Computed values

DFT (r2SCAN) predicts that PdAu2Ga6 (#71) has a unscreened plasma energy of free electrons of 7.51 eV, a least unscreened plasma energy over polarisations of 7.42 eV, a lowest plasmon of 14.65 eV, a plasmonic quality −ε1/ε2 at 633 nm of 0.55, a sunlight absorbed by an opaque piece of 26 % and a daylight through a 10 nm film of 24 %.